{"formula": "Hf4SiP", "sg": "#124", "xc": "BLYP", "calculated bandgap energy [eV]": 0.0}
{"formula": "CaHOF", "sg": "#31", "case": "(010) facet, t_film = 11.1 Å", "xc": "HSE06 hybrid DFT", "calculated bandgap energy [eV]": 6.6}
{"formula": "VZrHf2N4", "sg": "#160", "xc": "v2-sregTM", "calculated bandgap energy [eV]": 0.0}
{"formula": "SnAg2Te3", "sg": "#43", "case": "(010) facet, t_film = 20.3 Å", "xc": "HSE06 hybrid DFT", "calculated bandgap energy [eV]": 0.7, "measured": "bulk SnAg2Te3 (phase not stated): band gap 0.08 eV (thermal gap, transport)"}
{"formula": "FeNiCu2", "sg": "P4mm", "case": "(110) surface, 5.3 Å film", "xc": "GGA-PBEsol", "calculated bandgap energy [eV]": 0.0}
{"formula": "HfSc2Mg", "sg": "#166", "case": "(10-10) facet, t_film = 9.2 Å", "xc": "HSE06 hybrid DFT", "calculated bandgap energy [eV]": 0.0}
{"formula": "Fe (elemental iron)", "sg": "#191", "case": "(10-10) facet, t_film = 4.5 Å", "xc": "GGA-PBEsol", "calculated bandgap energy [eV]": 0.0, "measured": "bulk Fe (phase not stated): band gap 0 eV (a metal, no gap)"}
{"formula": "Ti3Ru", "sg": "Cmcm", "xc": "HSE12s", "calculated bandgap energy [eV]": 0.0}
{"formula": "SrCO3 (strontium carbonate)", "sg": "#40", "case": "(110) facet, t_film = 8.0 Å", "xc": "r²SCAN+D4", "calculated bandgap energy [eV]": 4.5}
{"formula": "PbGe5SSe5", "sg": "#6", "xc": "vdW-DF-cx", "calculated bandgap energy [eV]": 0.2}
{"formula": "AlGaBaTe4", "sg": "#125", "xc": "HSE06 hybrid DFT", "calculated bandgap energy [eV]": 1.8}
{"formula": "Ir2ZrCa", "sg": "#123", "case": "(110) facet, t_film = 11.4 Å", "xc": "HSE06 hybrid DFT", "calculated bandgap energy [eV]": 0.0}
{"formula": "Hf4Zr2CoBi2", "sg": "Amm2", "xc": "r²SCAN+rVV10", "calculated bandgap energy [eV]": 0.0}
{"formula": "ZnAgMg2Ba", "sg": "#107", "case": "(100) facet, t_film = 4.6 Å", "xc": "HSE06 hybrid DFT", "calculated bandgap energy [eV]": 0.0}
{"formula": "Ni3SrO4", "sg": "#223", "xc": "PBEsol+DMFT", "calculated bandgap energy [eV]": 1.5}
{"formula": "ordered Hf0.5Zr0.25Ti0.25GeO4", "sg": "#25", "xc": "mBJ", "calculated bandgap energy [eV]": 3.2}
{"formula": "PbMnSc", "sg": "#189", "xc": "vdW-DF", "calculated bandgap energy [eV]": 0.0}
{"formula": "LiCaSb", "sg": "Pnma", "xc": "HSE06 hybrid DFT", "calculated bandgap energy [eV]": 1.1}
{"formula": "W5Mo3", "sg": "P4/mmm", "case": "(110) surface, 6.7 Å film", "xc": "WC", "calculated bandgap energy [eV]": 0.0}
{"formula": "Ba4GeBr4", "sg": "#12", "case": "(001) facet, t_film = 10.0 Å", "xc": "HSE06 hybrid DFT", "calculated bandgap energy [eV]": 1.1}
{"formula": "Ni2Hf3Si4", "sg": "#12", "case": "(110) facet, t_film = 10.7 Å", "xc": "HISS+SOC", "calculated bandgap energy [eV]": 0.0}
{"formula": "AuKCl2", "sg": "#12", "case": "(100) facet, t_film = 12.2 Å", "xc": "DFT-LDA", "calculated bandgap energy [eV]": 3.4}
{"formula": "NbSe2IBr", "sg": "P-1", "case": "sheet, 2 layers", "xc": "HSE06+D3(BJ)", "calculated bandgap energy [eV]": 1.9}
{"formula": "RhAuGeS4", "sg": "#74", "xc": "evGW0@r²SCAN", "calculated bandgap energy [eV]": 1.3}